Simulation summary

crystal  symmetry  case  method  average nearest-neighbor distance [Å]  average distance from the Pt site to its 9 nearest neighbors [Å]
SrPt2Al9  P6/mmm  on the lattice of SrCo2Al9  r2SCAN meta-GGA  2.538  2.505